Computed values

crystal	case	functional	remark	O K-edge XANES peak height (absolute cross section, peak 1 of 2) [Mb]	σ_peak (O K-edge, 2nd of 2 peaks) [Mb]
InGaZnO4 in a low-density amorphous state at 4.75 g/cm³	O atom (neighbours In at 2.09 Å (which has 5 O), In at 2.14 Å (5 O), In at 2.22 Å (5 O), In at 2.32 Å (5 O); 2.66 Å from the defect) at an O vacancy (charge +2; the missing O was bonded to 3 In; nearest metals In at 2.3 Å, In at 2.5 Å, In at 2.7 Å, Ga at 3.2 Å and Ga at 3.6 Å), spectral broadening 1 eV, measured ZnO peak used as the energy calibration standard	r2SCAN with half a core hole	not checked against measurements; a learned potential made the glass	1.22	0.78